Simulation summary

formula & symmetry & theory & softest optical mode frequency at q = 0 (negative if unstable) [cm-1] \\
\hline
Pt$_{2}$Sc$_{3}$Sn$_{3}$ & P$\bar{6}$2m, hexagonal & PBEsol & 79.50 \\